According to PBEsol+D3, rock-salt InSe [Fm-3m] has a theoretical bandgap of 0.00 eV. In the lab, InSe (ε and β) shows a band gap of 1.25 eV (298 K, direct, approximate).
According to SevenNet-0 (machine-learned potential), TaWMo2N4 [P-3m1] has a bulk modulus K of 370 GPa.
At the PET-MAD-S 1.6 (machine-learned potential) level, Au2AgZn [P4/mmm] shows a cell volume per atom of 16.7 Å³/atom.
At the HSE06 hybrid DFT level, SrPbSb2O4Cl2 [Amm2] shows a theoretical minimum direct band gap of 3.839 eV.
At the BLYP level, Sr2Ir [Fm-3m] shows a density of states N(E) averaged over approximately EF ± 0.4 eV of 0.684 states/eV per atom.
According to r2SCAN meta-GGA, AgZn2AlTe4 [I-42m] has a cell volume per atom of 29.6 Å³/atom.
At the DFT (PBEsol) level, Ti3NbMoAl3 [P4mm] shows a cell volume per atom of 15.9 Å³/atom.
At the r2SCAN meta-GGA level, LiTlS [P3m1] (+2.25% shear, axes [0001] and [1-100]) shows an ε(0) of 12.8.